CsCl-type RuV, substitutional hafnium impurity at the ruthenium site (Hf_Ru), 25% Hf
functional: LDA
DOS near E_F (about ±0.4 eV): 0.797 states/eV per atom